First-principles data

Formula; Space group; Theory; E_f [eV per atom]
Ti4WRu3; I4/mmm; SCAN; -0.66
indium niobium oxide InNbO4; #216; r2SCAN+D3(BJ)-ATM; -2.22